[GGA-PBEsol] InAl7N8 [Cm, #8], neutral Al vacancy (site 1 of 5), 32-atom cell, from the pure elements (remark: doubtful): formation enthalpy = 9.0 eV
[MACE-MPA-0 (machine-learned potential)] Mg4YPt2 [P42/mnm, #136], neutral Pt vacancy, 28-atom cell, from the pure elements: formation enthalpy = 2.6 eV
[r2SCAN+D3(BJ)-ATM] Ti2Cu3Al [P63/mmc, #194], neutral Al-on-Ti antisite defect, 36-atom cell, from the pure elements: formation enthalpy = 0.1 eV
[r²SCAN] SrTiVO5 [C2/c, #15], neutral Ti-on-vanadium antisite defect, 32-atom cell, from the pure elements: formation enthalpy = -2.1 eV
[r2SCAN+SOC] Ba2Au3InGa4 [P-4m2, #115], neutral Ba vacancy, 30-atom cell, from the pure elements (remark: doubtful: it includes the strain energy of another functional's geometry): formation enthalpy = 3.6 eV
[optB88-vdW] Ca2SnS4 [Ama2, #40], neutral Sn vacancy, 28-atom cell, from the pure elements (remark: doubtful: it includes the strain energy of another functional's geometry): formation enthalpy = 3.4 eV
[HSE] Heusler ZrAu2In [Fm-3m], neutral In vacancy, 32-atom cell, from the pure elements (remark: doubtful: it includes the strain energy of another functional's geometry): formation enthalpy = 1.1 eV
[DFT-LDA] ZrCu9Zn2 [C2/m, #12], neutral Zr-on-Zn antisite defect, 36-atom cell, from the pure elements (remark: doubtful: it includes the strain energy of another functional's geometry): formation enthalpy = -1.4 eV